Computed values

BaRh$_2$GaAs (I4mm), (100)-oriented surface, 6.3 Å film; HSE06 (remark: doubtful: it includes the strain energy of another functional's geometry); surface energy per unit area: 1.16 J/m^2
ReO3-type CaZrF$_6$, (001)-oriented surface, 4.3 Å film; r2SCAN; surface energy per unit area: 0.40 J/m^2
Cu$_3$Zn (Pm-3m), (111)-oriented surface, 4.2 Å film; MACE-MPA-0 (machine-learned potential); surface energy per unit area: 1.05 J/m^2
SrRuOsO$_6$ (P312), (11-20)-oriented surface, 7.9 Å film; r2SCAN (remark: doubtful: it includes the strain energy of another functional's geometry); surface energy per unit area: 0.90 J/m^2
Pd$_2$AuCu$_2$ (C2/m), (001)-oriented surface, 8.6 Å film; r2SCAN+SOC (remark: doubtful: it includes the strain energy of another functional's geometry); surface energy per unit area: 1.72 J/m^2
Sc4InGeC2 (P-6m2), (11-20) surface, 8.2 Å film; HSE12+SOC (remark: doubtful: it includes the strain energy of another functional's geometry); surface energy per unit area: 1.59 J/m^2
Hf$_2$NiC (Cmcm), (110)-oriented surface, 9.8 Å film; HSE06 (remark: doubtful: it includes the strain energy of another functional's geometry); surface energy per unit area: 2.70 J/m^2
ZrW4Mo5 (P4/mmm), (110) surface, 4.5 Å film; PBEsol; surface energy per unit area: 3.00 J/m^2
Zr$_2$N (P-3m1), (10-10)-oriented surface, 8.5 Å film; WC (remark: doubtful: it includes the strain energy of another functional's geometry); surface energy per unit area: 2.43 J/m^2
Pd$_2$Sn$_3$ (P6$_3$/mmc), (0001)-oriented surface, 19.5 Å film; PBEsol; surface energy per unit area: 0.93 J/m^2
Ca$_5$PdAg$_4$ (P4/mmm), (110)-oriented surface, 5.1 Å film; r2SCAN; surface energy per unit area: 0.62 J/m^2
Ti3AsSe3 (P63/m), (0001) surface, 3.5 Å film; r2SCAN; surface energy per unit area: 0.58 J/m^2
ordered ZnS$_{0.8}$Te$_{0.2}$ (I-4), (100)-oriented surface, 4.3 Å film; PBEsol+D3 (remark: doubtful: it includes the strain energy of another functional's geometry); surface energy per unit area: 0.98 J/m^2
Na2CdSTe (P3m1), (11-20) surface, 9.1 Å film; PET-OMat-S (machine-learned potential); surface energy per unit area: 0.28 J/m^2
Mg$_3$Hf$_3$Zr (P6$_3$/m), (0001)-oriented surface, 7.4 Å film; N12 (remark: doubtful: it includes the strain energy of another functional's geometry); surface energy per unit area: 1.50 J/m^2
GaAl$_3$N$_2$P$_2$ (Cm), (010)-oriented surface, 3.5 Å film; PBEsol; surface energy per unit area: 0.48 J/m^2
Cd2HgTe3 (Pmn21), (010) surface, 13.8 Å film; mBEEF (remark: doubtful: it includes the strain energy of another functional's geometry); surface energy per unit area: 0.11 J/m^2
Zr$_4$C$_3$P (R-3m), (11-20)-oriented surface, 6.7 Å film; PBEsol; surface energy per unit area: 2.82 J/m^2
Ta$_2$Mn$_3$Si (P6$_3$/mmc), (10-10)-oriented surface, 12.5 Å film; PET-OMat-S (machine-learned potential); surface energy per unit area: 2.84 J/m^2
OsTe$_2$ (Pnnm), (010)-oriented surface, 9.6 Å film; r2SCAN+rVV10 (remark: doubtful: it includes the strain energy of another functional's geometry); surface energy per unit area: 1.38 J/m^2
FeCu$_2$Al$_4$ (R-3m), (11-20)-oriented surface, 10.2 Å film; SevenNet-0 (machine-learned potential); surface energy per unit area: 1.08 J/m^2
In$_8$Sn$_3$ (C2/m), (110)-oriented surface, 4.3 Å film; PET-OMat-S (machine-learned potential); surface energy per unit area: 0.40 J/m^2
La$_3$Zn$_2$Al (P4/mmm), (110)-oriented surface, 10.4 Å film; PET-OMat-S (machine-learned potential); surface energy per unit area: 0.65 J/m^2
RhPt$_5$ (P4/mmm), (110)-oriented surface, 3.9 Å film; PBEsol; surface energy per unit area: 2.33 J/m^2